Relaxed structures from a DFT study of an O vacancy near the interface of Hf0.5Zr0.5O2/SiO2 on Si(001)

They can include metastable forms and reference structures, such as a clean host or a free molecule. Learned potentials proposed many of the starting structures, and made any amorphous part.

A periodic cell (H4Hf17O129Si122Zr16), relaxed in r2SCAN:
288
Lattice="10.8885 0 0 0 10.8885 0 1.0861 -0.355 38.0228" pbc="T T T"
O 2.845 2.7 0.141
O 8.307 8.087 0.204
Si 4.02 3.829 0.292
Si 9.45 9.244 0.27
Si 1.577 1.707 0.404
Si 1.991 7.02 0.373
Si 4.092 9.361 0.43
Si 7.191 6.944 0.497
Si 7.496 1.772 0.566
Si 9.166 3.548 0.609
Si 0.225 8.111 1.546
Si 2.804 0.022 1.615
Si 8.46 -0.013 1.717
Si 5.656 2.744 1.657
Si 3.005 5.428 1.724
Si 8.288 5.351 1.803
Si 5.617 8.157 1.75
Si 0.085 2.725 1.853
Si 4.25 1.34 2.982
Si 9.766 6.756 3.004
Si 1.511 9.493 3.003
Si 1.541 4.117 3.077
Si 4.322 6.764 3.135
Si 7.015 9.534 3.055
Si 9.763 1.256 3.197
Si 6.907 4.064 3.166
Si 5.603 -0.018 4.392
Si 2.905 2.694 4.388
Si 8.325 2.661 4.45
Si 0.189 5.444 4.449
Si 2.888 8.145 4.394
Si 8.38 8.122 4.379
Si 5.618 5.421 4.544
Si 0.23 10.79 4.5
Si 1.579 1.322 5.799
Si 6.956 1.314 5.794
Si 4.227 4.032 5.818
Si 9.709 4.043 5.788
Si 1.543 6.797 5.793
Si 7.032 6.788 5.816
Si 9.71 9.449 5.809
Si 4.259 9.494 5.775
Si 8.331 -0.058 7.13
Si 11.072 2.672 7.147
Si 2.919 -0.037 7.174
Si 5.61 2.674 7.157
Si 2.877 5.416 7.15
Si 8.362 5.395 7.178
Si 5.629 8.136 7.153
Si 11.064 8.104 7.179
Si 4.28 1.321 8.542
Si 9.684 1.303 8.495
Si 6.975 4.023 8.521
Si 1.53 4.054 8.513
Si 4.261 6.75 8.51
Si 1.538 9.472 8.52
Si 6.995 9.488 8.523
Si 9.715 6.747 8.555
Si 11.022 -0.079 9.853
Si 5.655 -0.037 9.889
Si 8.32 2.643 9.884
Si 2.919 2.72 9.863
Si 5.61 5.378 9.88
Si 11.058 5.371 9.91
Si 2.909 8.111 9.879
Si 8.332 8.11 9.896
Si 1.522 1.321 11.11
Si 9.659 4.009 11.245
Si 1.545 6.742 11.245
Si 6.955 6.738 11.24
Si 4.312 9.468 11.215
Si 6.983 1.298 11.314
Si 4.285 4.035 11.303
Si 9.667 9.472 11.284
Si 2.925 0.015 12.426
Si 11.043 2.591 12.507
Si 2.926 5.432 12.639
Si 8.281 5.371 12.611
Si 5.638 8.102 12.637
Si 11.054 8.09 12.594
Si 8.283 -0.107 12.712
Si 5.639 2.662 12.706
Si 1.623 9.516 13.75
Si 1.524 3.971 13.808
Si 9.664 6.737 13.95
Si 4.232 1.236 13.967
Si 9.723 1.248 13.968
Si 6.967 4.044 14.108
Si 4.229 6.833 14.062
Si 6.945 9.406 14.154
Si 10.895 5.136 15.103
Si 0.495 0.077 15.163
Si 2.592 2.405 15.168
Si 3.247 8.681 15.21
Si 8.698 2.893 15.268
Si 5.049 10.316 15.256
Si 5.78 5.689 15.396
Si 8.157 7.779 15.46
O 1.488 1.288 15.601
O 9.823 4.018 15.716
O 6.986 6.702 15.857
H 0.797 5.819 16.149
O 8.19 2.138 16.633
O 3.027 3.006 16.614
O 11.18 10.155 16.58
O 2.461 8.522 16.674
H 5.327 10.729 16.663
O 4.972 5.32 16.775
O 8.869 8.141 16.905
Si 1.292 9.274 17.522
O 6.442 3.546 17.885
O 9.922 5.925 17.872
O 1.01 4.065 17.997
Si 7.837 2.749 18.095
Si 2.44 3.268 18.103
Si 9.735 7.508 18.128
Si 5.222 4.567 18.188
O 11.195 8.208 18.24
O 9.189 3.531 18.572
Si 10.46 4.573 18.613
O 2.043 10.186 18.641
O 3.771 4.014 18.744
O 2.064 1.914 18.911
O 7.397 1.639 19.163
O 5.879 5.543 19.31
O 8.963 7.741 19.564
Si 1.822 0.52 19.71
O 9.208 0.085 20.013
O 6.61 10.119 19.95
O 10.777 4.946 20.134
Si 7.633 0.484 20.245
Si 10.628 -0.112 20.736
Si 6.419 5.349 20.828
O 2.813 0.528 20.991
Si 9.272 8.111 21.105
O 10.563 9.114 21.135
O 7.905 4.846 21.192
O 6.38 6.867 21.444
Hf 6.02 8.953 21.4
O 5.371 4.295 21.523
O 3.302 5.867 21.704
O 7.444 0.942 21.771
Zr 9.902 4.619 21.848
O 4.143 8.372 21.917
O 7.998 8.76 21.952
O 9.555 6.869 22.117
O 10.263 2.763 22.166
O 2.956 3.22 22.212
Si 3.957 4.48 22.247
O 1.56 7.813 22.209
O 10.778 0.231 22.326
Si 3.037 7.293 22.413
O 5.296 10.482 22.62
Hf 3.251 1.123 22.849
O 11.476 5.081 23.182
Zr 7.704 6.748 23.281
Zr 0.728 9.328 23.254
O 2.545 10.044 23.422
Hf 6.648 0.93 23.615
O 5.011 2.093 23.622
O 1.636 1.842 23.717
Hf 10.436 1.687 23.814
O 6.557 5.167 23.829
O 3.889 4.72 23.895
O 8.957 5.005 23.93
O 8.413 2.09 24.049
O 5.949 7.748 23.985
O 3.389 7.31 24.084
Hf 1.886 3.891 24.17
Zr 4.481 9.3 24.189
O 10.704 -0.187 24.764
Zr 10.505 6.109 24.807
O 8.765 7.55 24.814
O 11.533 7.922 24.759
O 6.344 10.216 24.894
Zr 7.591 3.732 25.031
Hf 5.114 6.053 24.988
O 3.807 0.435 25.084
O 11.03 3.195 25.22
O 6.634 1.741 25.632
O 1.455 5.547 25.572
Zr 4.615 2.326 25.819
O 2.748 3.098 25.901
O 5.663 4.139 25.906
Hf 2.224 7.386 26.084
O 3.783 8.859 26.099
O 6.745 6.381 26.349
O 3.854 6.129 26.547
O 8.684 9.83 26.584
O 9.804 6.069 26.672
Zr 6.882 -0.172 26.814
Hf 8.345 7.667 26.831
Hf 10.592 10.552 26.785
O 1.518 0.89 26.896
O 1.319 9.206 26.928
O 8.045 3.824 26.951
Zr 3.067 10.561 26.978
O 9.987 1.575 27.087
Hf 0.946 2.827 27.135
O 4.766 0.926 27.408
O 6.564 8.863 27.62
Zr 6.532 4.993 27.905
O 1.967 6.957 28.113
O 9.986 7.975 28.122
O 7.351 1.185 28.256
O 10.434 4.003 28.252
O 4.949 3.657 28.37
O 2.279 3.8 28.359
Hf 8.926 2.584 28.454
Zr 3.385 5.514 28.53
O 8.035 6.244 28.603
Hf 9.965 5.929 28.835
O 5.241 6.434 28.915
O 10.642 10.406 28.904
Zr 0.841 8.585 29.047
O 2.802 9.792 28.952
Zr 5.653 1.93 29.255
O 0.911 1.929 29.423
Hf 5.803 8.367 29.446
O 7.313 3.527 29.457
O 5.458 10.519 29.716
O 3.763 1.557 29.94
O 11.107 6.978 30.197
O 9.269 1.944 30.348
Hf 2.363 2.993 30.257
O 2.957 5.115 30.426
O 7.396 8.222 30.455
Zr 10.9 0.54 30.648
Hf 3.662 10.419 30.591
O 9.552 4.734 30.802
O 4.445 8.517 30.96
O 0.898 9.413 30.972
O 5.845 2.581 31.314
Zr 7.928 3.299 31.479
O 1.994 0.907 31.661
O 1.055 3.742 31.697
Si 10.583 4.556 32.024
Si 7.72 8.452 32.019
O 7.093 5.009 32.15
O 3.489 3.392 32.156
Hf 11.172 7.91 32.22
O 2.407 7.259 32.319
O 9.182 7.898 32.288
O 9.888 0.164 32.37
O 7.471 10.007 32.36
Zr 2.523 5.219 32.532
Si 4.837 2.642 32.595
O 7.792 1.753 32.713
O 11.229 5.861 32.709
O 3.228 9.877 32.763
O 6.516 7.654 32.861
Si 8.407 0.293 32.996
O 4.294 1.146 32.962
O 4.744 5.995 33.026
Hf 4.068 7.996 33.026
Si 2.771 0.517 33.056
O 9.775 3.631 33.132
Si 6.389 5.999 33.18
O 5.437 3.36 33.933
O 11.201 8.748 34.022
O 1.938 0.81 34.373
O 2.446 5.236 34.493
O 8.249 0.091 34.616
O 7.19 5.869 34.594
Si 9.99 3.463 34.793
O 3.421 7.653 34.889
O 11.514 2.908 35.141
O 8.798 2.529 35.322
O 9.262 7.484 35.333
O 3.486 2.564 35.411
O 9.643 4.932 35.359
Si 10.758 8.158 35.448
Si 1.958 1.975 35.512
Si 5.112 2.826 35.457
Si 2.453 6.489 35.519
Si 7.812 1.268 35.631
O 6.201 1.602 35.596
Si 8.491 6.077 35.557
O 11.832 7.005 35.815
O 5.432 3.814 36.717
O 10.8 9.229 36.702
O 1.859 1.272 36.972
O 2.875 5.894 36.975
O 8.156 0.796 37.128
O 7.866 5.988 37.055
H 5.833 9.578 37.246
H 10.733 3.614 37.3
O 4.095 7.872 37.976

A periodic cell (H4Hf17O129Si122Zr16, charge +2), relaxed in r2SCAN:
288
Lattice="10.8885 0 0 0 10.8885 0 1.0861 -0.355 38.0228" pbc="T T T"
O 2.869 2.742 0.087
O 8.333 8.122 0.155
Si 4.044 3.868 0.275
Si 9.467 9.285 0.269
Si 1.617 1.737 0.389
Si 2.017 7.066 0.401
Si 4.117 9.398 0.41
Si 7.219 6.979 0.476
Si 7.522 1.814 0.593
Si 9.191 3.586 0.598
Si 0.247 8.163 1.546
Si 2.84 0.063 1.602
Si 8.489 0.026 1.723
Si 5.676 2.795 1.652
Si 3.042 5.468 1.722
Si 5.646 8.198 1.725
Si 0.12 2.767 1.826
Si 8.32 5.397 1.785
Si 4.274 1.39 2.972
Si 9.788 6.805 2.995
Si 1.539 9.548 2.993
Si 7.037 9.575 3.044
Si 6.934 4.119 3.15
Si 1.566 4.16 3.061
Si 4.357 6.813 3.122
Si 9.801 1.307 3.184
Si 5.63 0.034 4.376
Si 2.93 2.745 4.374
Si 8.356 2.717 4.426
Si 0.218 5.495 4.431
Si 2.919 8.198 4.375
Si 8.406 8.173 4.368
Si 0.264 -0.041 4.49
Si 5.653 5.476 4.532
Si 1.609 1.381 5.788
Si 6.984 1.374 5.769
Si 4.253 4.089 5.797
Si 9.733 4.1 5.768
Si 7.059 6.845 5.806
Si 1.57 6.855 5.771
Si 9.736 9.508 5.79
Si 4.284 9.551 5.758
Si 8.358 0.007 7.105
Si 0.209 2.735 7.126
Si 5.637 2.734 7.132
Si 2.907 5.48 7.126
Si 5.657 8.198 7.133
Si 2.949 0.022 7.159
Si 8.391 5.455 7.161
Si 0.205 8.166 7.157
Si 4.312 1.384 8.52
Si 9.71 1.369 8.471
Si 1.555 4.124 8.482
Si 6.994 4.089 8.497
Si 4.285 6.818 8.488
Si 9.742 6.816 8.532
Si 1.565 9.535 8.501
Si 7.02 9.559 8.494
Si 11.047 -0.012 9.828
Si 2.946 2.791 9.825
Si 5.684 0.025 9.87
Si 8.339 2.71 9.852
Si 11.092 5.447 9.881
Si 5.635 5.453 9.856
Si 2.939 8.181 9.862
Si 8.359 8.19 9.864
Si 1.554 1.393 11.07
Si 9.676 4.091 11.193
Si 1.572 6.819 11.226
Si 6.974 6.835 11.206
Si 4.342 9.535 11.206
Si 7.014 1.361 11.287
Si 4.298 4.111 11.266
Si 9.692 9.545 11.262
Si 2.95 0.092 12.401
Si 11.058 2.669 12.438
Si 5.655 2.734 12.647
Si 2.949 5.509 12.618
Si 8.32 5.481 12.55
Si 5.667 8.175 12.644
Si 11.084 8.174 12.575
Si 8.314 -0.038 12.698
Si 1.509 4.051 13.749
Si 1.646 9.604 13.739
Si 4.263 1.32 13.932
Si 9.768 1.339 13.919
Si 9.696 6.824 13.93
Si 6.984 4.151 13.992
Si 4.244 6.898 14.069
Si 6.984 9.484 14.166
Si 0.529 0.181 15.149
Si 2.594 2.493 15.075
Si 8.693 3.008 15.13
Si 10.894 5.201 15.084
Si 3.275 8.772 15.193
Si 5.073 10.406 15.239
Si 5.829 5.741 15.354
Si 8.195 7.834 15.467
O 1.555 1.357 15.649
O 9.799 4.103 15.7
O 7.021 6.756 15.83
H 0.75 5.847 16.194
O 8.051 2.242 16.427
O 3.025 3.251 16.469
O 11.162 10.234 16.569
H 5.314 -0.067 16.658
O 2.494 8.653 16.693
O 5.12 5.32 16.78
O 8.883 8.092 16.963
Si 1.23 9.292 17.467
Si 7.796 2.659 17.952
Si 2.478 3.434 17.958
O 6.366 3.413 18.058
O 0.979 4.043 18.056
O 9.925 5.908 18.128
Si 5.258 4.579 18.194
Si 9.737 7.512 18.207
O 11.212 8.195 18.213
O 9.14 3.432 18.466
O 2.317 1.946 18.666
O 3.745 4.145 18.697
Si 10.393 4.456 18.668
O 1.89 10.199 18.715
O 7.532 1.314 18.788
Si 2.361 0.605 19.443
O 5.872 5.502 19.383
O 9.007 7.85 19.647
O 6.637 10.054 19.977
Si 7.441 0.568 20.187
O 10.649 4.511 20.265
O 9.035 0.454 20.655
O 2.887 0.581 20.899
Si 6.323 5.151 20.905
O 7.782 4.52 21.188
Si 9.184 8.045 21.241
Hf 5.94 8.714 21.239
O 6.793 1.359 21.445
O 5.203 4.126 21.539
O 6.319 6.649 21.567
O 4.064 8.217 21.707
O 10.277 9.083 21.69
O 3.181 5.75 21.783
Zr 9.688 4.498 21.934
O 7.809 8.56 22.037
Si 9.628 0.889 22.072
O 9.338 6.634 22.072
O 1.488 7.697 22.224
O 2.703 3.178 22.313
Si 3.813 4.358 22.294
Si 2.983 7.231 22.389
O 11.125 0.408 22.467
O 9.778 2.494 22.548
O 5.581 10.074 22.658
Hf 2.857 1.076 22.905
Zr 0.664 9.255 23.204
Hf 6.613 0.819 23.337
O 11.291 4.901 23.263
O 2.608 9.946 23.253
O 8.688 0.506 23.396
Zr 7.591 6.805 23.393
O 4.685 1.744 23.478
O 6.383 5.202 23.799
O 1.441 1.888 24.022
O 3.84 4.583 23.959
O 8.835 5.018 24.012
O 3.389 7.292 24.066
Zr 4.421 9.333 24.247
Hf 1.805 3.91 24.318
O 5.908 7.76 24.267
Hf 10.447 1.498 24.555
O 6.863 2.211 24.808
O 11.537 7.851 24.784
Zr 10.488 6.078 24.864
O 8.823 7.536 24.856
O 10.835 10.477 24.932
Hf 4.988 6.025 25.027
O 3.447 0.385 25.122
O 6.004 10.541 25.129
Zr 7.437 4.061 25.181
Zr 4.601 2.247 25.547
O 10.982 3.294 25.497
O 1.484 5.552 25.593
O 2.8 3.011 25.969
O 5.503 4.086 26.064
Hf 2.202 7.424 26.142
O 3.755 8.894 26.172
O 6.886 6.082 26.272
O 3.851 6.208 26.637
O 8.419 9.778 26.562
O 9.753 1.383 26.717
O 9.83 6.003 26.759
Hf 8.327 7.611 26.837
Hf 10.378 10.247 26.913
O 1.326 0.845 26.952
O 1.327 9.186 26.98
Zr 2.943 10.621 26.997
O 7.987 3.725 27.065
Zr 6.555 10.443 27.065
O 4.791 1.074 27.255
Hf 1.039 2.787 27.317
O 6.521 8.491 27.579
O 10 8.223 27.882
Zr 6.55 4.937 28.048
O 7.277 1.092 28.185
O 1.936 6.956 28.166
Hf 8.892 2.373 28.348
O 10.395 3.83 28.284
O 2.34 3.815 28.41
O 4.933 3.753 28.625
Zr 3.388 5.545 28.614
O 8.059 6.248 28.66
Hf 9.952 5.746 28.868
O 10.583 10.476 28.947
O 5.266 6.358 29.009
O 2.648 9.818 29.038
Zr 11.693 8.572 29.077
Zr 5.654 1.994 29.203
O 5.402 10.292 29.264
O 0.994 1.921 29.408
O 7.378 3.432 29.44
Hf 5.879 8.235 29.504
O 3.841 1.481 29.913
O 10.979 6.96 30.103
O 9.285 1.86 30.285
Hf 2.441 2.965 30.313
O 2.894 5.121 30.472
O 7.518 8.294 30.456
Hf 3.71 10.363 30.539
Zr 10.927 0.543 30.702
O 9.625 4.647 30.786
O 4.524 8.522 30.965
O 11.687 9.368 30.995
O 5.907 2.497 31.287
Zr 7.983 3.237 31.485
O 2.063 0.875 31.613
O 1.106 3.631 31.745
Si 10.644 4.478 32.031
Si 7.778 8.427 32.047
O 3.585 3.372 32.123
O 7.099 4.958 32.091
O 2.449 7.232 32.325
O 9.21 7.814 32.341
Hf 11.189 7.869 32.28
O 9.937 0.193 32.417
O 7.535 9.975 32.416
Si 4.915 2.593 32.589
Zr 2.59 5.185 32.597
O 7.822 1.718 32.717
O 11.295 5.806 32.655
O 3.251 9.844 32.704
O 6.536 7.607 32.803
O 4.351 1.099 32.927
Si 2.824 0.487 33.031
O 4.769 5.964 33.026
Si 8.453 0.276 33.054
O 9.787 3.599 33.123
Hf 4.096 7.973 33.068
Si 6.426 5.951 33.152
O 5.5 3.33 33.912
O 11.224 8.756 34.02
O 1.981 0.801 34.331
O 2.462 5.245 34.532
O 7.248 5.842 34.546
O 8.289 0.089 34.66
Si 10.017 3.45 34.806
O 3.443 7.647 34.896
O 11.546 2.889 35.102
O 8.809 2.535 35.318
O 3.52 2.566 35.347
O 9.69 4.94 35.321
O 9.287 7.492 35.301
Si 1.996 1.962 35.49
Si 5.146 2.824 35.455
Si 8.529 6.077 35.542
Si 10.768 8.183 35.466
O 6.223 1.592 35.596
Si 2.464 6.5 35.565
Si 7.834 1.273 35.67
O 11.846 7.027 35.807
O 5.46 3.84 36.683
O 10.82 9.268 36.688
O 1.907 1.267 36.942
O 2.885 5.918 37.007
O 7.899 6.003 37.029
O 8.181 0.817 37.158
H 5.846 9.608 37.214
H 10.733 3.629 37.27
O 4.113 7.91 37.955

A periodic cell (H4Hf17O129Si122Zr16, charge +2), relaxed in r2SCAN:
288
Lattice="10.8885 0 0 0 10.8885 0 1.0861 -0.355 38.0228" pbc="T T T"
O 2.831 2.756 0.193
O 8.3 8.137 0.242
Si 9.453 9.279 0.23
Si 4.021 3.868 0.26
Si 1.998 7.052 0.342
Si 1.573 1.744 0.393
Si 4.094 9.41 0.401
Si 7.504 1.811 0.535
Si 7.194 6.974 0.469
Si 9.175 3.598 0.58
Si 0.231 8.152 1.546
Si 2.813 0.068 1.62
Si 8.468 0.035 1.713
Si 5.663 2.789 1.656
Si 3.013 5.474 1.728
Si 5.618 8.205 1.736
Si 8.298 5.391 1.802
Si 0.078 2.775 1.853
Si 4.251 1.396 2.971
Si 9.765 6.808 2.99
Si 1.507 9.547 2.991
Si 7.015 9.585 3.032
Si 1.539 4.169 3.059
Si 4.319 6.825 3.121
Si 9.756 1.312 3.192
Si 6.905 4.118 3.155
Si 5.607 0.041 4.393
Si 2.904 2.751 4.393
Si 2.885 8.207 4.402
Si 8.378 8.179 4.381
Si 0.227 -0.04 4.502
Si 8.322 2.723 4.46
Si 0.186 5.498 4.452
Si 5.615 5.479 4.542
Si 1.57 1.386 5.794
Si 6.949 1.378 5.792
Si 4.221 4.099 5.811
Si 9.702 4.109 5.786
Si 1.535 6.859 5.788
Si 7.023 6.851 5.808
Si 9.703 9.514 5.802
Si 4.255 9.564 5.769
Si 8.325 0.009 7.141
Si 2.914 0.032 7.184
Si 5.602 2.744 7.166
Si 11.066 2.741 7.159
Si 2.873 5.484 7.16
Si 8.354 5.465 7.188
Si 5.624 8.205 7.16
Si 11.055 8.173 7.187
Si 4.268 1.399 8.544
Si 9.672 1.379 8.497
Si 1.52 4.13 8.514
Si 6.959 4.101 8.522
Si 4.251 6.827 8.511
Si 1.528 9.546 8.519
Si 6.982 9.562 8.524
Si 9.698 6.827 8.557
Si 5.641 0.038 9.904
Si 11.01 -0.003 9.866
Si 8.304 2.723 9.897
Si 2.908 2.801 9.88
Si 5.598 5.462 9.9
Si 11.051 5.459 9.919
Si 2.9 8.192 9.895
Si 8.315 8.19 9.918
Si 1.511 1.398 11.11
Si 9.639 4.108 11.233
Si 4.298 9.548 11.228
Si 6.966 1.377 11.317
Si 4.264 4.127 11.313
Si 1.532 6.833 11.253
Si 6.928 6.835 11.26
Si 9.652 9.556 11.294
Si 2.906 0.097 12.46
Si 11.023 2.683 12.497
Si 8.275 5.474 12.631
Si 11.045 8.182 12.623
Si 8.264 -0.024 12.732
Si 5.619 2.748 12.71
Si 2.908 5.535 12.668
Si 5.611 8.196 12.689
Si 1.484 4.068 13.791
Si 1.601 9.611 13.784
Si 9.713 1.348 13.944
Si 4.215 1.333 13.978
Si 9.654 6.84 13.974
Si 6.946 4.139 14.081
Si 4.173 6.953 14.115
Si 6.929 9.507 14.189
Si 10.877 5.226 15.133
Si 0.46 0.186 15.201
Si 2.558 2.517 15.164
Si 8.67 2.981 15.255
Si 3.201 8.829 15.316
Si 5.042 10.441 15.302
Si 5.764 5.775 15.396
Si 8.153 7.876 15.516
O 1.479 1.382 15.619
O 9.791 4.104 15.692
O 6.978 6.783 15.801
H 0.778 5.896 16.185
O 3.003 3.219 16.544
O 8.138 2.191 16.567
O 11.072 10.251 16.577
H 5.343 -0.009 16.693
O 5.013 5.399 16.779
O 2.421 8.771 16.774
O 8.804 8.184 16.98
Si 1.158 9.422 17.612
O 6.412 3.55 17.881
O 9.873 5.964 17.917
O 0.982 4.149 17.994
Si 7.809 2.744 18.07
Si 2.452 3.425 18.067
Si 5.244 4.629 18.192
Si 9.679 7.546 18.215
O 11.137 8.243 18.221
O 9.183 3.517 18.506
Si 10.415 4.598 18.628
O 3.76 4.175 18.709
O 2.232 2.028 18.81
O 1.726 10.371 18.774
O 7.408 1.556 19.051
O 5.915 5.562 19.323
O 8.931 7.749 19.648
Si 1.78 0.795 19.761
O 6.843 10.046 19.969
O 9.359 0.349 20.17
Si 7.725 0.514 20.244
O 10.709 4.884 20.172
Si 6.434 5.221 20.833
O 2.87 0.593 20.935
Si 10.623 1.008 20.956
O 7.885 4.561 21.057
Si 9.251 8.006 21.232
Hf 6.097 8.845 21.338
O 5.372 4.16 21.483
O 6.454 6.708 21.501
O 10.482 8.933 21.459
O 7.38 1.061 21.71
O 3.358 5.758 21.694
O 10.237 2.432 21.755
Zr 9.785 4.457 21.829
O 4.235 8.249 21.913
O 9.397 6.614 22.094
O 1.636 7.68 22.146
O 7.948 8.623 22.096
O 2.939 3.143 22.205
Si 3.977 4.365 22.243
O 10.968 0.233 22.362
Si 3.106 7.188 22.392
O 5.434 10.335 22.572
Hf 3.243 1.036 22.833
O 11.371 4.796 23.145
Zr 0.742 9.206 23.102
O 2.621 9.962 23.303
Zr 7.662 6.667 23.374
Hf 6.685 0.854 23.564
O 5.015 1.97 23.586
O 1.647 1.795 23.725
O 6.531 5.035 23.844
Hf 10.494 1.533 23.929
O 3.913 4.596 23.898
O 8.93 4.887 23.94
O 8.498 2.044 23.978
O 3.412 7.202 24.067
O 5.943 7.634 24.079
Zr 4.498 9.209 24.141
Hf 1.911 3.816 24.189
O 11.543 7.826 24.683
Zr 10.503 6.018 24.771
O 8.806 7.473 24.836
O 10.676 10.645 24.783
O 6.328 10.159 24.891
Hf 5.102 5.944 25.016
O 3.787 0.344 25.06
Zr 7.592 3.637 25.053
O 11.059 3.076 25.268
O 1.468 5.47 25.485
O 6.683 1.681 25.565
Zr 4.623 2.229 25.755
O 2.77 2.999 25.921
O 5.657 4.037 25.963
Hf 2.212 7.322 26.041
O 3.768 8.775 26.056
O 6.774 6.277 26.349
O 3.832 6.054 26.552
O 8.683 9.748 26.579
O 9.851 5.986 26.651
Zr 6.885 -0.25 26.794
Hf 8.363 7.587 26.834
Hf 10.586 10.447 26.819
O 1.516 0.789 26.902
O 1.321 9.121 26.902
Zr 3.083 10.481 26.936
O 8.058 3.749 26.967
O 9.99 1.475 27.101
Hf 0.971 2.726 27.169
O 4.779 0.879 27.371
O 6.568 8.791 27.608
Zr 6.551 4.925 27.935
O 1.931 6.86 28.08
O 10.014 7.915 28.096
O 7.34 1.126 28.237
O 10.449 3.917 28.258
Hf 8.933 2.505 28.448
O 2.293 3.745 28.367
O 4.95 3.644 28.473
Zr 3.401 5.461 28.532
O 8.08 6.17 28.6
Hf 10.011 5.856 28.809
O 5.255 6.396 28.91
O 2.827 9.694 28.917
O 10.659 10.329 28.92
Zr 0.877 8.51 29.031
Zr 5.654 1.87 29.248
O 0.942 1.858 29.425
Hf 5.814 8.326 29.439
O 7.334 3.456 29.465
O 5.445 10.458 29.702
O 3.768 1.489 29.945
O 11.117 6.93 30.198
Hf 2.386 2.945 30.257
O 9.287 1.87 30.352
O 2.933 5.091 30.433
O 7.418 8.197 30.442
Hf 3.639 10.349 30.568
Zr 10.921 0.481 30.652
O 9.579 4.669 30.799
O 4.452 8.462 30.963
O 0.97 9.359 30.961
O 5.878 2.497 31.322
Zr 7.953 3.24 31.469
O 2.013 0.862 31.676
O 1.08 3.679 31.715
Si 10.61 4.505 32.018
Si 7.744 8.413 32.006
O 3.529 3.361 32.137
O 7.112 4.949 32.151
Hf 11.196 7.86 32.189
O 2.427 7.216 32.333
O 9.206 7.86 32.287
O 9.918 0.101 32.384
O 7.491 9.963 32.379
Zr 2.546 5.177 32.522
Si 4.863 2.597 32.587
O 7.834 1.715 32.743
O 11.253 5.814 32.702
O 6.538 7.606 32.842
O 3.263 9.841 32.775
Si 8.436 0.246 33.003
O 4.308 1.128 33.021
O 4.762 5.952 33.032
Hf 4.097 7.959 33.007
Si 2.798 0.477 33.064
O 9.797 3.598 33.141
Si 6.408 5.955 33.163
O 5.457 3.338 33.925
O 11.237 8.71 34.003
O 1.96 0.779 34.386
O 2.452 5.207 34.505
O 8.273 0.058 34.635
O 7.211 5.841 34.589
Si 10.007 3.443 34.787
O 3.45 7.632 34.896
O 11.527 2.889 35.161
O 9.288 7.468 35.345
O 3.503 2.548 35.443
O 8.822 2.513 35.35
Si 5.127 2.81 35.435
O 9.663 4.91 35.373
Si 10.787 8.139 35.421
Si 1.973 1.959 35.497
Si 8.513 6.059 35.533
Si 2.472 6.475 35.498
Si 7.828 1.253 35.615
O 6.218 1.595 35.616
O 11.861 7.006 35.852
O 5.44 3.816 36.702
O 10.808 9.234 36.677
O 1.864 1.277 36.982
O 2.901 5.895 36.978
O 7.887 5.997 37.048
O 8.154 0.793 37.136
H 5.823 9.631 37.216
H 10.775 3.69 37.295
O 4.088 7.922 37.986
